AM05 run on Au3Ag3O4 [R-3m] finished: DOS near E_F (about ±0.4 eV) = 0.509 states/eV per atom, C13 = 40.48 GPa, C33 = 81.59 GPa, ω_max(Γ) of the simulation cell = 567.4 cm^-1, ΔH_mix relative to Au3O2 (R-3m) and Ag3O2 (R-3m) = -1.334 meV per atom
r2SCAN+rVV10 run on Pd2Sr2SbAs [C2/m] (remark: doubtful) finished: DOS near E_F (about ±0.4 eV) = 0.582 states/eV per atom
HSE06 hybrid DFT run on YGa2 [P6/mmm] finished: DOS near E_F (about ±0.4 eV) = 0.317 states/eV per atom, ω_max(Γ) of the simulation cell = 281.1 cm^-1
rVV10 run on NiCoS2 [P-4m2], +1.5% uniaxial strain along [100] finished: DOS near E_F (about ±0.4 eV) = 1.012 states/eV per atom, ω_max(Γ) of the simulation cell = 318.6 cm^-1, largest single-site spin moment (m_max) = 1.297 μ_B, strain energy per atom = 1.284 meV per atom, uniaxial normal stress (compression negative) = 1.403 GPa
DFT (PBEsol) run on antiperovskite MgCo3C finished: DOS near E_F (about ±0.4 eV) = 0.919 states/eV per atom, near-E_F spin polarization = -27.52 %, largest single-site spin moment (m_max) = 0.375 μ_B
vdW-DF2 run on Al9Mo2Nb [Fmmm] finished: DOS near E_F (about ±0.4 eV) = 0.427 states/eV per atom
r2SCAN+rVV10 run on TiZrHfTe3S3 [P1] finished: DOS near E_F (about ±0.4 eV) = 0.202 states/eV per atom
BEEF-vdW run on AgCu4 [C2/m] finished: DOS near E_F (about ±0.4 eV) = 0.303 states/eV per atom
DFT (PBEsol) run on CuW [P-1] finished: DOS near E_F (about ±0.4 eV) = 0.631 states/eV per atom, intraband plasma frequency ω_p (isotropic average) = 5.121 eV, bulk resistivity × MFP, directional mean = 9.912 10⁻¹⁶ Ω m²
HSE03 run on P4Se3O4 [Amm2] (remark: doubtful: it relaxed to a cell whose proportions differ from the given one's by over 8%) finished: DOS near E_F (about ±0.4 eV) = 0.203 states/eV per atom
r2SCAN meta-GGA run on Co2InB2 [Cmmm] finished: DOS near E_F (about ±0.4 eV) = 0.484 states/eV per atom, ω_max(Γ) of the simulation cell = 887.9 cm^-1
HSE06+D3(BJ) run on ZrTiV2S8 [C2/m] finished: DOS near E_F (about ±0.4 eV) = 0.084 states/eV per atom, near-E_F spin polarization = 60.50 %, ω_max(Γ) of the simulation cell = 388.1 cm^-1, largest single-site spin moment (m_max) = 1.065 μ_B
r2SCAN meta-GGA run on Sr3Mg3As4P2 [P-62m] (remark: doubtful) finished: DOS near E_F (about ±0.4 eV) = 0.153 states/eV per atom
r2SCAN+rVV10 run on Co2Y2SiGe [Imma] finished: DOS near E_F (about ±0.4 eV) = 0.764 states/eV per atom
optB86b-vdW run on Si3P4 [Fd-3m] (remark: doubtful) finished: DOS near E_F (about ±0.4 eV) = 0.367 states/eV per atom
DFT (PBEsol) run on Co3W [I4/mmm] finished: DOS near E_F (about ±0.4 eV) = 1.069 states/eV per atom, near-E_F spin polarization = -18.18 %, ω_max(Γ) of the simulation cell = 279.7 cm^-1, largest single-site spin moment (m_max) = 0.935 μ_B